RbIrTe2 [P63/mmc, No. 194] (using the CsIrTe2 cell parameters) was studied in GGA-PBEsol (remark: doubtful), where its ε_∞ (isotropic average) equals 13.13 and its long-wavelength index of refraction (isotropic average) equals 3.624.

Within HSE03, BaAuCuGe2 [I-4m2, No. 119] is found to have a calculated band gap of 0.00 eV.